Compound; System; Theory; C 2p contribution to the orbital occupied by the extra electron in the fragmented anion [%]; O 2p contribution to the orbital occupied by the extra electron in the fragmented anion [%]; Fraction of the fragmented anion's excess-electron orbital lying outside the occupied free-atom shells [%]; Square root of the mean-square radius of the fragmented anion's excess-electron orbital [Å]
gaseous Pt(CO)2(thf); name: dicarbonyl(tetrahydrofuran)platinum; ωB97M-V//ωB97X-D3(BJ); 64; 23; 13; 2.4